Calculated properties

Q: What does r2SCAN give for Ge_Ga at the Ga core of the Lomer edge dislocation in AsGa (F$\bar{4}$3m, no. 216) (Burgers vector 1/2⟨110⟩, line along ⟨110⟩, glide plane (001), core structure: 5/7 ring, one defect per 16.0 Å of line) (remark: the crystal between the cell's cores is strongly sheared)?
A: The distance from Ge to its nearest atom (in the bulk, charge +1) is 2.46 Å and the Löwdin charge of Ge (in the bulk, charge +1) is 0.25 e.